First-principles data

Within r²SCAN, a (10-11)-oriented surface of BeO in P63/m (BeO termination above BeO and BeO, from the bulk band edges) is found to have a valence band maximum below the vacuum level of 7.7 eV.

Within r²SCAN+U, a random alloy of Ca0.625La0.375VO3 in Pnma is found to have a volume per atom of 11 Å³ per atom.